First-principles data

Calculations on Cr2In4SeS7 in Cm, #8 with PET-OMat-S (machine-learned potential) yield a formation energy of -0.5 eV/atom.
Calculations on the NiTe(11-20) surface in R3m, #160 (15.5-Å-thick slab) with PET-OMat-S (machine-learned potential) yield a surface energy σ of 0.4 J/m^2.